Task: estimate the GGA-PBEsol result for ordered Sn0.3Si0.7 (space group R3m) ((0001) plane strained biaxially by +1.5%, remaining dimensions unchanged).
Answer: density of states within about 0.2 eV of the Fermi level 0.049 states/eV per atom, energy relative to the unstrained cell 5.410 meV/atom and mean in-plane stress, positive in tension 2.402 GPa

Task: estimate the PET-OMat-S (machine-learned potential) result for In2Ga2P3As (space group R3m) (+3% uniaxial strain along [0001]).
Answer: volume 24.8 Å³/atom